First-principles data

Task: estimate the r2SCAN result for the N_Ge–C_Ge pair in diamond-cubic Ge (at the measured lattice, charge -1, C3v symmetry, local vibrational mode: the 2nd highest of 3, 2-fold degenerate) (remark: the cell may be too small).
Answer: proportion of the vibrational mode's kinetic energy localised on the nitrogen of the defect 0.92, kinetic energy fraction of the mode localised on the largest contributor of the 3 Ge neighbours at 1.95 Å from the defect N 0.03, squared amplitude of the normalized mass-weighted eigenvector on a Ge atom 1.95 Å from the defect N, 2nd largest of 3 such values 0.03 and fraction of the mode's kinetic energy on a Ge atom 1.95 Å from the defect's N atom (3rd largest fraction among 3 such atoms) 0.03